compound; space group; theory; energy of formation of the compound per atom of tin at the RPA level [eV]
Sc₂Sn; P6₃/mmc; derived from the RPA on formation and cohesion (on r2SCAN's orbitals); -1.63